DFT results

compound; symmetry; case; theory; remark; vertical optical transition energy for electron ionization at q = -1 [eV]
monoclinic HfO2; P21/c; interstitial H next to interstitial N, net spin 0 μB at charge 0 and 1 μB at charge -1; HISS; "a lower electronic state was found; one charge is never the lowest (negative U); such values missed their lab check"; 5.42